Calculated properties

[r²SCAN] Al2Fe7 in P-3m1, #164: magnetization M = 1.91 μB/atom
[PBEsol+SOC] Ag2Co3Sn in C2/m, #12: magnetization M = 0.82 μB/atom
[LDA] Fe2O6Sr in P-31m, #162 (remark: not the ground state): magnetization M = 0.63 μB/atom
[PBEsol] Cu2Sb-type AlGeMn, ε_[001] = -1%, uniaxial: magnetization M = 0.58 μB/atom [measured: unstrained AlGeMn (Cu2Sb type, P4/nmm): saturation moment per atom = 0.567 μB (spontaneous moment)]
[HSE06] NbCo2Zn in Fm-3m, +2.4% biaxial strain in the (001) plane, other dimensions held: magnetization M = 0.80 μB/atom
[r2SCAN+rVV10] Br6Cs2MnPb in P-3m1, #164: magnetization M = 0.50 μB/atom
[HISS] VCr3SeS5 in P1 (remark: not the ground state): magnetization M = 1.10 μB/atom
[PBEsol+U+SOC] CaMo2O4 in I41/amd, +3.6% uniaxial strain along [100]: magnetization M = 0.00 μB/atom
[r²SCAN] BaFe2O6 in P-31m, #162 (remark: not the ground state): magnetization M = 0.67 μB/atom
[HSE06] Co3RuY2 in R-3m, #166, in the unit cell of Sc2RuCo3: magnetization M = 0.85 μB/atom
[HSE06] Er2PdAg in P4/mmm: magnetization M = 1.58 μB/atom
[r2SCAN+rVV10] CoCu2 in P-62m, #189: magnetization M = 0.59 μB/atom
[r²SCAN] FeSn2 in I4/mcm (remark: not the ground state): magnetization M = 0.69 μB/atom
[MGGAC] BaLaMnO4 in I4mm, #107: magnetization M = 0.57 μB/atom
[HISS] Na2NiO2 in R-3m, #166, in the unit cell of Ag2NiO2 (remark: doubtful: it relaxed to a cell whose proportions differ from the given one's by over 8%): magnetization M = 0.39 μB/atom
[PBEsol] Pd2Ni in I4/mmm: magnetization M = 0.47 μB/atom
[r²SCAN] Mn4Al3GaGe4 in I4mm: magnetization M = 0.79 μB/atom
[mBEEF] FeNbO4 in Cmmm, #65 (remark: not the ground state): magnetization M = 0.83 μB/atom
[r²SCAN] Mn2FeSi in F-43m (remark: not the ground state): magnetization M = 1.99 μB/atom
[PBEsol+SOC] Ni3Ag3O4 in R-3m: magnetization M = 0.11 μB/atom
[PBEsol] Ge2LuMn2 in Fmmm, #69: magnetization M = 0.75 μB/atom
[HSE12] Cl6FrRu in R-3, #148 (remark: not the ground state): magnetization M = 0.38 μB/atom
[HSE06] BaFeO6Te in P312, #149: magnetization M = 0.22 μB/atom
[LDA] MnZn3Te4 in P-42m, +1.6% biaxial strain in the (110) plane: magnetization M = 0.00 μB/atom